Relaxed structures from a DFT study of the ligand transfer F* + Al(NMe2)3 → NMe2* + AlF(NMe2)2, which hands NMe2 to a top Li atom (originally bonded to 5 F) on LiF(100)

They can include metastable forms and reference structures, such as a clean host or a free molecule. Learned potentials proposed many of the starting structures, and made any amorphous part.

A slab (AlC6F75H18Li75N3), relaxed in r2SCAN+rVV10 with the first 60 atoms held:
178
Lattice="11.5842 0 0 -5.4514 10.2214 0 0 0 27.5" pbc="T T F"
F 0 0 6
F 2.726 0.682 6
F 5.452 1.363 6
F 8.177 2.044 6
F -0.681 2.726 6
F 2.045 3.407 6
F 4.77 4.088 6
F 7.496 4.77 6
F -1.363 5.451 6
F 1.363 6.133 6
F 4.089 6.814 6
F 6.814 7.496 6
F -2.044 8.177 6
F 0.682 8.859 6
F 3.407 9.54 6
Li 7.155 0.34 6.057
Li 9.881 1.022 6.057
Li 1.022 1.703 6.057
Li 3.748 2.385 6.057
Li 6.473 3.066 6.057
Li 9.199 3.748 6.058
Li 0.341 4.429 6.057
Li 3.066 5.111 6.057
Li 5.792 5.792 6.057
Li -3.066 6.473 6.057
Li -0.341 7.155 6.058
Li 2.385 7.836 6.057
Li 5.111 8.518 6.057
Li -3.748 9.199 6.057
Li -1.022 9.881 6.058
Li 0 0 7.998
F 7.155 0.341 8.009
Li 2.725 0.681 7.998
F 9.881 1.022 8.008
Li 5.451 1.363 7.999
F 1.023 1.704 8.008
Li 8.177 2.044 7.998
F 3.748 2.385 8.009
Li -0.682 2.725 7.998
F 6.474 3.067 8.008
Li 2.044 3.407 7.998
F 9.2 3.748 8.008
Li 4.77 4.088 7.998
F 0.341 4.429 8.008
Li 7.495 4.77 7.998
F 3.067 5.111 8.009
Li -1.363 5.451 7.998
F 5.793 5.792 8.008
Li 1.363 6.133 7.998
F -3.066 6.474 8.008
Li 4.088 6.814 7.998
F -0.34 7.155 8.008
Li 6.814 7.495 7.998
F 2.385 7.837 8.009
Li -2.045 8.177 7.998
F 5.111 8.518 8.008
Li 0.681 8.858 7.998
F -3.747 9.199 8.008
Li 3.407 9.54 7.998
F -1.022 9.881 8.008
F 11.578 0.002 9.998
Li 7.151 0.338 9.987
F 2.725 0.679 9.989
Li 9.888 1.02 9.991
F 5.459 1.366 9.997
Li 1.02 1.705 9.997
F 8.177 2.045 9.98
Li 3.747 2.383 9.994
F -0.691 2.722 9.998
Li 6.465 3.077 9.995
F 2.042 3.405 9.988
Li 9.201 3.76 9.995
F 4.775 4.086 9.997
Li 0.34 4.427 9.994
F 7.498 4.762 10.001
Li 3.067 5.111 9.993
F -1.366 5.447 9.997
Li 5.8 5.789 10.002
F 1.362 6.136 9.986
Li -3.071 6.467 10.003
F 4.091 6.816 9.991
Li -0.342 7.155 9.992
F 6.816 7.495 9.992
Li 2.388 7.836 9.992
F -2.044 8.175 9.99
Li 5.113 8.514 9.995
F 0.688 8.868 9.994
Li -3.746 9.196 9.994
F 3.408 9.548 9.998
Li -1.023 9.883 9.996
Li 8.172 2.074 11.876
F 7.178 0.373 12.007
Li 2.726 0.678 11.982
F 9.845 1.037 12.017
Li 5.459 1.382 12.005
F 1.018 1.695 11.971
F 3.741 2.383 11.967
Li -0.703 2.73 12.012
F 6.498 3.048 12.02
Li 2.04 3.406 11.976
F 9.185 3.722 12.018
Li 4.777 4.084 11.992
F 0.343 4.428 11.965
F 3.058 5.117 11.961
Li -1.366 5.444 11.989
F 5.794 5.79 11.981
Li 1.362 6.135 11.977
F -3.065 6.471 11.983
Li 4.091 6.812 11.984
F -0.333 7.166 11.962
Li 6.82 7.486 11.992
F 2.385 7.843 11.971
Li -2.042 8.173 11.986
F 5.117 8.519 11.976
Li 0.679 8.857 11.977
F -3.746 9.195 11.977
Li 3.413 9.543 11.993
F -1.018 9.877 11.969
Li -5.447 10.218 11.99
Li 7.503 4.734 12.054
Li 7.103 0.267 13.932
F 5.447 1.337 13.941
Li 1.027 1.708 13.924
Li 3.719 2.379 13.916
F -0.682 2.704 13.948
F 4.702 4.107 13.938
Li 0.369 4.433 13.913
Li 3.055 5.115 13.916
F -1.31 5.502 13.933
Li 5.782 5.797 13.93
Li -3.059 6.49 13.936
Li -0.327 7.165 13.918
Li 2.399 7.819 13.923
Li 5.116 8.501 13.933
Li -3.744 9.197 13.934
Li -1.041 9.882 13.924
F 2.722 0.684 13.979
Li 9.957 0.965 13.993
F 2.031 3.403 13.976
F 7.498 4.764 14.004
F 1.379 6.136 13.974
F 4.091 6.821 13.981
F 6.817 7.489 13.992
F -2.043 8.186 13.984
F 0.683 8.849 13.987
F 3.412 9.539 13.95
F -5.438 10.208 13.994
Li 6.281 3.126 14.204
Li 9.335 3.904 14.183
F 8.187 1.943 14.607
H 2.341 9.77 16.099
Al 8.096 2.536 16.327
H -0.12 4.123 16.267
H 6.324 5.164 16.33
N 6.316 3.055 16.36
N 9.36 3.875 16.383
H 8.173 5.62 16.363
H -1.67 5.909 16.407
H 5.777 1.014 16.544
H 4.41 2.132 16.487
H 4.735 4.432 16.548
H -0.666 2.464 16.593
C -0.874 3.516 16.795
C 5.799 4.337 16.808
C -2.472 5.254 16.775
C 5.439 2.002 16.862
C 2.719 9.94 17.109
N 8.577 1.088 17.3
H 3.558 9.24 17.251
H 1.929 9.632 17.816
H -0.706 3.691 17.868
H 5.875 4.482 17.897
H -2.513 5.387 17.868
H 5.375 1.991 17.962
C 9.071 1.284 18.647
H 9.984 0.699 18.84
H 9.311 2.334 18.828
H 8.332 0.98 19.407

A slab (AlC6F75H18Li75N3), relaxed in r2SCAN+rVV10 with the first 60 atoms held:
178
Lattice="11.5842 0 0 -5.4514 10.2214 0 0 0 27.5" pbc="T T F"
F 0 0 6
F 2.726 0.682 6
F 5.452 1.363 6
F 8.177 2.044 6
F -0.681 2.726 6
F 2.045 3.407 6
F 4.77 4.088 6
F 7.496 4.77 6
F -1.363 5.451 6
F 1.363 6.133 6
F 4.089 6.814 6
F 6.814 7.496 6
F -2.044 8.177 6
F 0.682 8.859 6
F 3.407 9.54 6
Li 7.155 0.34 6.057
Li 9.881 1.022 6.057
Li 1.022 1.703 6.057
Li 3.748 2.385 6.057
Li 6.473 3.066 6.057
Li 9.199 3.748 6.058
Li 0.341 4.429 6.057
Li 3.066 5.111 6.057
Li 5.792 5.792 6.057
Li -3.066 6.473 6.057
Li -0.341 7.155 6.058
Li 2.385 7.836 6.057
Li 5.111 8.518 6.057
Li -3.748 9.199 6.057
Li -1.022 9.881 6.058
Li 0 0 7.998
F 7.155 0.341 8.009
Li 2.725 0.681 7.998
F 9.881 1.022 8.008
Li 5.451 1.363 7.999
F 1.023 1.704 8.008
Li 8.177 2.044 7.998
F 3.748 2.385 8.009
Li -0.682 2.725 7.998
F 6.474 3.067 8.008
Li 2.044 3.407 7.998
F 9.2 3.748 8.008
Li 4.77 4.088 7.998
F 0.341 4.429 8.008
Li 7.495 4.77 7.998
F 3.067 5.111 8.009
Li -1.363 5.451 7.998
F 5.793 5.792 8.008
Li 1.363 6.133 7.998
F -3.066 6.474 8.008
Li 4.088 6.814 7.998
F -0.34 7.155 8.008
Li 6.814 7.495 7.998
F 2.385 7.837 8.009
Li -2.045 8.177 7.998
F 5.111 8.518 8.008
Li 0.681 8.858 7.998
F -3.747 9.199 8.008
Li 3.407 9.54 7.998
F -1.022 9.881 8.008
Li 7.15 0.345 9.99
F 2.724 0.682 9.993
Li 9.891 1.03 9.995
F 5.456 1.358 9.998
Li 1.019 1.696 10.002
F 8.178 2.035 9.998
Li 3.744 2.385 9.994
F -0.684 2.721 9.996
Li 6.476 3.065 9.996
F 2.043 3.406 9.991
Li 9.198 3.746 9.994
F 4.768 4.086 9.99
Li 0.341 4.427 9.992
F 7.495 4.767 9.988
Li 3.069 5.111 9.996
F -1.359 5.452 9.986
Li 5.791 5.79 9.994
F 1.368 6.142 9.994
Li -3.066 6.474 9.992
F 4.088 6.822 9.997
Li -0.342 7.157 9.993
F 6.81 7.498 9.997
Li 2.385 7.831 9.988
F -2.044 8.18 9.992
Li 5.124 8.516 9.995
F 0.688 8.862 9.997
Li -3.755 9.205 10.002
F 3.408 9.54 9.98
Li -1.026 9.881 9.995
F 6.125 10.219 10
Li 3.437 9.55 11.876
F 7.185 0.315 12.015
Li 2.715 0.682 11.991
F 9.866 0.997 12.013
Li 5.447 1.365 11.99
F 1.019 1.704 11.983
Li 8.192 2.025 12.009
F 3.744 2.384 11.977
Li -0.686 2.718 11.989
F 6.468 3.058 11.971
Li 2.04 3.407 11.986
F 9.199 3.749 11.966
Li 4.767 4.086 11.982
F 0.346 4.44 11.963
Li 7.497 4.766 11.977
F 3.062 5.112 11.971
Li -1.359 5.452 11.977
F 5.793 5.784 11.967
Li 1.362 6.129 11.979
F -3.056 6.469 11.961
Li 4.103 6.829 12.005
F -0.334 7.158 11.971
Li 6.807 7.499 11.992
F 2.404 7.871 12.007
Li -2.048 8.177 11.984
F 5.085 8.531 12.017
Li 0.681 8.865 11.992
F -3.752 9.201 11.983
F -1.024 9.887 11.977
Li 6.098 10.213 12.053
Li 1.033 1.717 13.935
F 8.158 2.03 13.945
Li 3.744 2.387 13.937
F -0.663 2.794 13.942
Li 6.476 3.071 13.924
Li 9.191 3.775 13.911
Li 0.343 4.446 13.921
Li 3.076 5.095 13.925
Li 5.8 5.762 13.919
Li -3.056 6.466 13.918
F 4.07 6.797 13.949
Li -0.361 7.161 13.927
F 6.863 7.445 13.941
Li 2.346 7.759 13.93
Li -3.738 9.193 13.933
Li -1.04 9.877 13.934
F 11.576 0.006 14.01
Li 7.067 0.377 13.994
F 2.718 0.681 13.996
F 5.433 1.367 13.995
F 2.051 3.412 13.986
F 4.774 4.085 13.981
F 7.499 4.755 13.976
F -1.367 5.467 13.976
F 1.354 6.13 13.986
F -2.04 8.182 13.983
F 0.68 8.862 13.954
Li 9.949 1.215 14.196
Li 5.254 8.378 14.209
F 3.322 9.491 14.602
H 1.482 7.884 16.082
H 9.049 3.174 16.285
H -4.559 9.439 16.291
Al 3.87 9.681 16.331
H 0.386 1.046 16.424
N 9.866 1.219 16.404
H -0.221 2.702 16.445
N 5.198 8.388 16.365
H 5.35 6.277 16.484
H 7.18 7.699 16.531
H 7.867 1.881 16.579
H 3.701 6.903 16.578
C -0.403 1.684 16.817
C 8.881 2.215 16.803
C 6.575 8.579 16.789
C 4.732 7.102 16.875
C 1.393 8.328 17.076
H 0.359 8.701 17.163
N 2.362 9.375 17.283
H 1.495 7.508 17.81
H -0.288 1.721 17.912
H 8.93 2.44 17.879
H 6.681 8.733 17.875
H 4.779 7.039 17.973
C 2.245 9.91 18.623
H 6.725 0.181 18.786
H 8.475 0.43 18.819
H 2.337 9.126 19.393

A slab (C2F74H6Li75N), relaxed in r2SCAN+rVV10 with the first 60 atoms held:
158
Lattice="11.5842 0 0 -5.4514 10.2214 0 0 0 27.5" pbc="T T F"
F 0 0 6
F 2.726 0.682 6
F 5.452 1.363 6
F 8.177 2.044 6
F -0.681 2.726 6
F 2.045 3.407 6
F 4.77 4.088 6
F 7.496 4.77 6
F -1.363 5.451 6
F 1.363 6.133 6
F 4.089 6.814 6
F 6.814 7.496 6
F -2.044 8.177 6
F 0.682 8.859 6
F 3.407 9.54 6
Li 7.155 0.34 6.057
Li 9.881 1.022 6.057
Li 1.022 1.703 6.057
Li 3.748 2.385 6.057
Li 6.473 3.066 6.057
Li 9.199 3.748 6.058
Li 0.341 4.429 6.057
Li 3.066 5.111 6.057
Li 5.792 5.792 6.057
Li -3.066 6.473 6.057
Li -0.341 7.155 6.058
Li 2.385 7.836 6.057
Li 5.111 8.518 6.057
Li -3.748 9.199 6.057
Li -1.022 9.881 6.058
Li 0 0 7.998
F 7.155 0.341 8.009
Li 2.725 0.681 7.998
F 9.881 1.022 8.008
Li 5.451 1.363 7.999
F 1.023 1.704 8.008
Li 8.177 2.044 7.998
F 3.748 2.385 8.009
Li -0.682 2.725 7.998
F 6.474 3.067 8.008
Li 2.044 3.407 7.998
F 9.2 3.748 8.008
Li 4.77 4.088 7.998
F 0.341 4.429 8.008
Li 7.495 4.77 7.998
F 3.067 5.111 8.009
Li -1.363 5.451 7.998
F 5.793 5.792 8.008
Li 1.363 6.133 7.998
F -3.066 6.474 8.008
Li 4.088 6.814 7.998
F -0.34 7.155 8.008
Li 6.814 7.495 7.998
F 2.385 7.837 8.009
Li -2.045 8.177 7.998
F 5.111 8.518 8.008
Li 0.681 8.858 7.998
F -3.747 9.199 8.008
Li 3.407 9.54 7.998
F -1.022 9.881 8.008
F 6.824 7.508 9.949
Li 7.143 0.346 9.994
F 2.723 0.672 10.001
Li 9.879 1.025 9.993
F 5.448 1.361 9.999
Li 1.025 1.708 9.996
F 8.178 2.043 9.997
Li 3.758 2.406 10.002
F -0.68 2.719 9.996
Li 6.47 3.084 10.007
F 2.044 3.402 9.996
Li 9.188 3.748 10.002
F 4.771 4.089 9.986
Li 0.355 4.425 9.995
F 7.507 4.775 9.987
Li 3.08 5.118 10.016
F -1.362 5.454 9.998
Li 5.775 5.77 9.981
F 1.361 6.135 10.002
Li -3.059 6.453 9.977
F 4.088 6.827 9.987
Li -0.334 7.155 10.002
Li 2.392 7.822 10.01
F -2.052 8.172 10.003
Li 5.086 8.515 9.98
F 0.677 8.855 10.004
Li -3.741 9.207 9.974
F 3.404 9.543 9.998
Li -1.018 9.88 10.002
F 6.135 10.215 9.995
Li 6.78 7.454 11.793
F 5.819 5.832 11.906
F 7.138 0.346 11.974
Li 2.749 0.72 11.966
F 9.885 1.007 11.991
Li 5.45 1.396 12
F 1.019 1.667 11.992
Li 8.164 2.063 11.986
F 3.748 2.383 11.975
Li -0.674 2.714 11.981
F 6.486 3.084 11.983
Li 2.078 3.433 12.005
F 9.212 3.749 11.983
F 0.346 4.412 11.971
F 3.076 5.121 11.985
Li -1.33 5.423 11.962
Li 1.407 6.119 12.012
F -3.097 6.485 12.018
F -0.365 7.153 11.997
F 2.391 7.846 12.008
Li -2.059 8.161 11.995
F 5.143 8.526 11.993
Li 0.675 8.851 12.003
F -3.771 9.154 12.015
Li 3.363 9.549 11.964
F -1.048 9.865 12.002
Li 6.135 10.21 11.974
Li 4.779 4.165 12.067
Li 7.438 4.802 12.06
Li 4.136 6.762 12.088
Li 7.127 0.37 13.939
Li 9.823 1.069 13.936
Li 1.022 1.728 13.949
Li 6.49 3.127 13.946
Li 9.205 3.715 13.942
Li 0.333 4.399 13.929
Li -2.881 6.301 13.92
Li 4.906 8.68 13.894
Li -3.622 9.389 13.905
Li -0.979 9.921 13.949
F 2.76 0.714 13.991
F 5.464 1.351 13.985
F 8.17 2.063 13.98
Li 3.763 2.41 13.963
F -0.689 2.673 13.988
F 1.988 3.367 13.97
F 4.792 4.009 13.967
F 7.6 4.793 14.043
F -1.292 5.413 13.982
F 1.345 6.137 13.966
F 4.223 6.988 14.01
Li -0.297 7.132 13.953
Li 2.375 7.806 13.992
F -2.213 8.116 14.041
F 0.635 8.845 14
F 3.347 9.613 13.988
F 6.181 10.081 14.031
Li 2.841 5.007 14.331
Li 4.968 5.55 14.978
N 3.532 5.264 16.195
H 2.974 7.282 16.372
H 3.895 3.211 16.454
C 3.349 4.039 16.928
H 1.727 6.151 16.94
C 2.827 6.317 16.878
H 2.284 3.717 17.003
H 3.155 6.468 17.926
H 3.709 4.086 17.975

A molecule (AlC4FH12N2), relaxed in r2SCAN+rVV10:
20
AlC4FH12N2
F -1.52 -0.025 -2.117
Al -0.558 -0.009 -0.772
N -0.506 1.494 0.151
C 0.003 1.661 1.496
C -1.006 2.742 -0.397
H -0.761 2.097 2.154
H 0.875 2.33 1.524
H 0.298 0.704 1.928
H -0.213 3.499 -0.461
H -1.806 3.158 0.23
H -1.411 2.59 -1.398
N 0.316 -1.497 -0.406
C -0.016 -2.753 -1.054
C 1.422 -1.644 0.516
H -0.327 -3.512 -0.323
H 0.846 -3.158 -1.601
H -0.83 -2.616 -1.767
H 2.303 -2.062 0.01
H 1.176 -2.319 1.348
H 1.715 -0.682 0.939

A slab (AlC6F75H18Li75N3), relaxed in r2SCAN+rVV10 with the first 60 atoms held:
178
Lattice="11.5842 0 0 -5.4514 10.2214 0 0 0 27.5" pbc="T T F"
F 0 0 6
F 2.726 0.682 6
F 5.452 1.363 6
F 8.177 2.044 6
F -0.681 2.726 6
F 2.045 3.407 6
F 4.77 4.088 6
F 7.496 4.77 6
F -1.363 5.451 6
F 1.363 6.133 6
F 4.089 6.814 6
F 6.814 7.496 6
F -2.044 8.177 6
F 0.682 8.859 6
F 3.407 9.54 6
Li 7.155 0.34 6.057
Li 9.881 1.022 6.057
Li 1.022 1.703 6.057
Li 3.748 2.385 6.057
Li 6.473 3.066 6.057
Li 9.199 3.748 6.058
Li 0.341 4.429 6.057
Li 3.066 5.111 6.057
Li 5.792 5.792 6.057
Li -3.066 6.473 6.057
Li -0.341 7.155 6.058
Li 2.385 7.836 6.057
Li 5.111 8.518 6.057
Li -3.748 9.199 6.057
Li -1.022 9.881 6.058
Li 0 0 7.998
F 7.155 0.341 8.009
Li 2.725 0.681 7.998
F 9.881 1.022 8.008
Li 5.451 1.363 7.999
F 1.023 1.704 8.008
Li 8.177 2.044 7.998
F 3.748 2.385 8.009
Li -0.682 2.725 7.998
F 6.474 3.067 8.008
Li 2.044 3.407 7.998
F 9.2 3.748 8.008
Li 4.77 4.088 7.998
F 0.341 4.429 8.008
Li 7.495 4.77 7.998
F 3.067 5.111 8.009
Li -1.363 5.451 7.998
F 5.793 5.792 8.008
Li 1.363 6.133 7.998
F -3.066 6.474 8.008
Li 4.088 6.814 7.998
F -0.34 7.155 8.008
Li 6.814 7.495 7.998
F 2.385 7.837 8.009
Li -2.045 8.177 7.998
F 5.111 8.518 8.008
Li 0.681 8.858 7.998
F -3.747 9.199 8.008
Li 3.407 9.54 7.998
F -1.022 9.881 8.008
Li 7.158 0.34 9.992
F 2.726 0.68 9.991
Li 9.883 1.019 9.995
F 5.458 1.372 9.992
Li 1.024 1.7 9.994
F 8.177 2.052 9.997
Li 3.747 2.387 9.995
F -0.688 2.728 9.999
Li 6.469 3.063 9.987
F 2.044 3.405 9.99
Li 9.206 3.745 9.991
F 4.777 4.092 9.997
Li 0.338 4.431 9.997
F 7.496 4.772 9.98
Li 3.066 5.109 9.994
F -1.373 5.448 9.998
Li 5.784 5.802 9.993
F 1.361 6.131 9.987
Li -3.064 6.486 9.993
F 4.094 6.811 9.996
Li -0.341 7.153 9.994
F 6.817 7.487 10
Li 2.386 7.836 9.993
F -2.048 8.172 9.996
Li 5.119 8.514 10.002
F 0.681 8.861 9.986
Li -3.753 9.193 10.002
F 3.41 9.542 9.992
Li -1.023 9.881 9.993
F -5.45 10.22 9.993
Li 7.49 4.8 11.875
F 7.155 0.348 11.971
Li 2.728 0.678 11.988
F 9.887 1.024 11.976
Li 5.449 1.361 11.98
F 1.023 1.7 11.976
Li 8.183 2.047 11.994
F 3.752 2.383 11.971
Li -0.677 2.722 11.99
F 6.496 3.099 12.007
Li 2.044 3.404 11.981
F 9.164 3.763 12.017
Li 4.778 4.109 12.004
F 0.337 4.421 11.971
F 3.059 5.108 11.967
Li -1.384 5.455 12.011
F 5.816 5.774 12.019
Li 1.359 6.132 11.978
F -3.081 6.448 12.022
Li 4.095 6.81 11.993
F -0.339 7.154 11.965
F 2.377 7.843 11.96
Li -2.047 8.172 11.989
F 5.113 8.515 11.981
Li 0.68 8.861 11.977
F -3.747 9.196 11.983
Li 3.409 9.537 11.983
F -1.014 9.891 11.96
Li -5.446 10.212 11.991
Li 6.821 7.461 12.055
Li 7.169 0.325 13.923
Li 9.886 1.005 13.935
Li 1.026 1.7 13.937
Li 3.73 2.388 13.924
Li 6.422 2.996 13.933
F 4.766 4.065 13.946
Li 0.346 4.434 13.925
Li 3.038 5.104 13.917
F -1.363 5.429 13.95
F 4.021 6.833 13.94
Li -0.314 7.159 13.914
Li 2.374 7.841 13.918
F -1.992 8.227 13.933
Li 5.101 8.523 13.931
Li -3.742 9.215 13.936
Li -1.008 9.89 13.921
F 2.728 0.69 13.983
F 5.454 1.355 13.986
F 8.182 2.044 13.95
F -0.668 2.712 13.994
F 2.041 3.409 13.981
Li 9.276 3.692 13.994
F 1.35 6.129 13.975
F 6.816 7.489 14.004
F 0.697 8.862 13.975
F 3.41 9.546 13.982
F -5.448 10.215 13.994
Li 5.599 5.852 14.209
Li -2.933 6.629 14.177
F 7.506 4.674 14.609
H 7.105 2.284 16.099
Al 7.418 5.267 16.33
H -0.803 6.862 16.266
H 5.641 7.892 16.334
N 5.638 5.783 16.367
N -2.906 6.608 16.388
H -4.094 8.352 16.355
H -2.353 8.642 16.402
H 3.734 4.857 16.492
H 5.101 3.741 16.553
H -1.343 5.202 16.6
H 4.054 7.157 16.554
C -1.554 6.254 16.798
C 5.118 7.064 16.813
C -3.156 7.989 16.772
C 4.761 4.729 16.87
C 7.492 2.45 17.106
H 8.332 1.748 17.238
N 7.903 3.818 17.299
H 6.708 2.141 17.82
H -1.384 6.434 17.87
H 5.195 7.212 17.903
H -3.2 8.128 17.863
H 4.697 4.72 17.969
C 8.403 4.008 18.645
H 9.316 3.42 18.832
H 8.647 5.057 18.828
H 7.667 3.704 19.408

A slab (AlC6F75H18Li75N3), relaxed in r2SCAN+rVV10 with the first 60 atoms held:
178
Lattice="11.5842 0 0 -5.4514 10.2214 0 0 0 27.5" pbc="T T F"
F 0 0 6
F 2.726 0.682 6
F 5.452 1.363 6
F 8.177 2.044 6
F -0.681 2.726 6
F 2.045 3.407 6
F 4.77 4.088 6
F 7.496 4.77 6
F -1.363 5.451 6
F 1.363 6.133 6
F 4.089 6.814 6
F 6.814 7.496 6
F -2.044 8.177 6
F 0.682 8.859 6
F 3.407 9.54 6
Li 7.155 0.34 6.057
Li 9.881 1.022 6.057
Li 1.022 1.703 6.057
Li 3.748 2.385 6.057
Li 6.473 3.066 6.057
Li 9.199 3.748 6.058
Li 0.341 4.429 6.057
Li 3.066 5.111 6.057
Li 5.792 5.792 6.057
Li -3.066 6.473 6.057
Li -0.341 7.155 6.058
Li 2.385 7.836 6.057
Li 5.111 8.518 6.057
Li -3.748 9.199 6.057
Li -1.022 9.881 6.058
Li 0 0 7.998
F 7.155 0.341 8.009
Li 2.725 0.681 7.998
F 9.881 1.022 8.008
Li 5.451 1.363 7.999
F 1.023 1.704 8.008
Li 8.177 2.044 7.998
F 3.748 2.385 8.009
Li -0.682 2.725 7.998
F 6.474 3.067 8.008
Li 2.044 3.407 7.998
F 9.2 3.748 8.008
Li 4.77 4.088 7.998
F 0.341 4.429 8.008
Li 7.495 4.77 7.998
F 3.067 5.111 8.009
Li -1.363 5.451 7.998
F 5.793 5.792 8.008
Li 1.363 6.133 7.998
F -3.066 6.474 8.008
Li 4.088 6.814 7.998
F -0.34 7.155 8.008
Li 6.814 7.495 7.998
F 2.385 7.837 8.009
Li -2.045 8.177 7.998
F 5.111 8.518 8.008
Li 0.681 8.858 7.998
F -3.747 9.199 8.008
Li 3.407 9.54 7.998
F -1.022 9.881 8.008
Li 7.157 0.339 9.996
F 2.724 0.681 9.992
Li 9.879 1.021 9.994
F 5.45 1.361 9.99
Li 1.022 1.701 9.992
F 8.177 2.042 9.988
Li 3.751 2.385 9.995
F -0.678 2.726 9.986
Li 6.473 3.065 9.994
F 2.05 3.416 9.994
Li 9.2 3.749 9.994
F 4.77 4.097 9.998
Li 0.339 4.432 9.992
F 7.491 4.773 9.998
Li 3.066 5.106 9.988
F -1.363 5.455 9.992
Li 5.805 5.79 9.996
F 1.369 6.136 9.997
Li -3.074 6.479 10.002
F 4.09 6.814 9.98
Li -0.345 7.155 9.994
F 6.807 7.493 10
Li 2.38 7.841 9.991
F -2.047 8.178 9.994
Li 5.121 8.525 9.996
F 0.686 8.854 9.998
Li -3.752 9.192 10.002
F 3.408 9.53 9.998
Li -1.026 9.88 9.994
F 6.13 10.217 9.996
Li 4.119 6.825 11.878
F 7.149 0.333 11.97
Li 2.722 0.682 11.985
F 9.88 1.024 11.966
Li 5.449 1.361 11.981
F 1.026 1.713 11.964
Li 8.178 2.041 11.977
F 3.744 2.386 11.97
Li -0.677 2.727 11.977
F 6.475 3.059 11.968
Li 2.044 3.402 11.977
F 9.21 3.744 11.962
Li 4.784 4.104 12.006
F 0.347 4.433 11.969
Li 7.488 4.775 11.992
F 3.085 5.145 12.007
Li -1.367 5.453 11.984
F 5.766 5.805 12.02
Li 1.362 6.138 11.991
F -3.071 6.476 11.983
F -0.342 7.161 11.976
F 2.414 7.81 12.017
Li -2.056 8.177 11.991
F 5.096 8.494 12.01
Li 0.677 8.861 11.989
F -3.752 9.2 11.983
Li 3.422 9.521 12.008
F -1.026 9.88 11.977
Li 6.126 10.212 11.991
Li 6.778 7.489 12.054
F 0.016 0.069 13.95
Li 7.159 0.345 13.924
Li 9.873 1.051 13.909
Li 1.025 1.721 13.921
Li 3.757 2.369 13.923
Li 6.481 3.037 13.92
Li 9.21 3.741 13.916
Li 0.321 4.437 13.926
F 7.545 4.72 13.94
Li 3.025 5.034 13.927
Li -3.058 6.469 13.937
Li -0.361 7.153 13.934
Li -3.737 9.213 13.932
F 3.388 9.525 13.942
Li -1.025 9.883 13.936
F 2.733 0.687 13.986
F 5.456 1.359 13.981
F 8.182 2.03 13.976
F -0.684 2.743 13.977
F 2.037 3.403 13.979
F 4.75 4.071 13.951
F -1.358 5.458 13.982
F 1.359 6.136 13.957
F 6.802 7.505 14.012
Li 2.296 7.871 13.991
F -2.052 8.178 13.995
F 0.664 8.863 13.996
Li 5.936 5.653 14.202
Li 5.175 8.713 14.213
F 4.002 6.756 14.599
H 2.176 5.096 16.086
H 9.627 0.412 16.283
H 7.703 6.741 16.287
Al 4.546 6.935 16.329
N 5.892 5.661 16.361
N 5.055 8.704 16.412
H 6.093 3.558 16.521
H 7.884 5.003 16.523
H -4.423 8.576 16.459
H -5.064 10.218 16.494
H 4.426 4.145 16.553
H 3.037 9.305 16.584
C 7.267 5.874 16.784
C 4.04 9.672 16.806
C 5.443 4.373 16.879
C 6.354 9.192 16.851
C 2.093 5.534 17.083
H 1.055 5.892 17.184
N 3.049 6.592 17.288
H 2.214 4.711 17.809
H 7.373 6.028 17.869
H 6.452 9.217 17.947
H 4.081 9.902 17.882
H 5.454 4.327 17.98
C 2.954 7.1 18.641
H 1.98 7.578 18.834
H 3.728 7.847 18.836
H 3.073 6.302 19.393
